| compound | symmetry | case | functional | relative spectral weight of the magnetic ions at the poorer edge of that gap [%] |
|---|---|---|---|---|
| Li2FeO3 | C2/m | double counting: following, kelvin: 600 | PBEsol+DMFT at 600 K | 45 |
| Cs2ZnFeO4 | I-4, #82 | double counting: following, kelvin: 600 | PBEsol+DMFT at 600 K | 39 |
| FeVO3 | R3c, #161 | double counting: following, kelvin: 600 | PBEsol+DMFT at 600 K | 70 |
| Sr2CrMn2As2O2 | I4/mmm | double counting: following, kelvin: 600 | PBEsol+DMFT at 600 K | 4 |